Mg2Ni3Pt (space group Cmcm), (100) facet
functional: DFT-r2SCAN
electron work function: 4.01 eV

Al5Bi3O12 (space group Ia-3d)
functional: r2SCAN+rVV10
density: 6.91 g/cc
E_compound − E_competing phases: 52 meV per atom
E_coh per atom: 5.61 eV per atom

Fe8Sc3Ta (space group P-4m2), (210) facet
functional: DFT-r2SCAN
surface energy per unit area: 2.38 J/m2

GaTi4VO12 (space group Pmma)
functional: r2SCAN+rVV10
ΔHf: -3.01 eV per atom

Sr3Al10Si2 (space group C2/m), (110) surface
functional: DFT-r2SCAN
electron work function: 3.52 eV

BeO4Zn3 (space group P-43m)
functional: r2SCAN+rVV10
ΔHf: -1.95 eV per atom

Fe5Ni3 (space group P4/mmm)
functional: DFT-r2SCAN
maximum local magnetic moment: 2.97 μB
saturation magnetization: 2.01 T
absolute DOS spin polarization at EF: 62 %
energy gain of the FM state over the most stable alternative spin configuration: 21 meV per magnetic atom
lab value: Fe0.625Ni0.375 (alloy): saturation moment per atom = 1.914 μB (2 K, mean moment, mainly fcc)

CsPtGa4Si2 (space group P4/mmm)
functional: DFT-r2SCAN
average volume per atom: 23.0 Å3/atom

CsTa16C8P4Se8 (space group P3m1)
functional: DFT-r2SCAN
net spin moment: 0.00 μ_B/atom

Ac2BaSbTe2 (space group P-3m1)
functional: r2SCAN+rVV10
shear modulus μ: 25 GPa
Young modulus: 65 GPa

Cu27Pb2Sn24Sb4 (space group R-3m)
functional: DFT-r2SCAN
ΔHf: 0.02 eV per atom

ClLa3O4 (space group P4/mmm)
functional: DFT-r2SCAN
average volume per atom: 19.5 Å3/atom